DFT (r2SCAN) predicts that CaNd3Te4 (space group Cmmm) has a D_calc of 6.36 g cm⁻³, a decomposition energy (negative if stable) of 15 meV per atom and a total DOS at the Fermi energy of 0.51 per eV per atom. As measured, Ti2O3 (R-3c) has an electronic permittivity of 31.2 (in the basal plane, IR reflectance oscillator fit). r²SCAN+U with independent particles and r²SCAN+U's gap gives Ti2O3 (titanium(III) oxide) (space group Ibca) a variation of the optical absorption onset with polarisation of 0.13 eV, an IPA optical dielectric constant of 6.20, an optical absorption coefficient α at 589 nm of 14.04 per μm and a theoretical maximum solar cell efficiency for a film 30 nm thick of 5.7 %.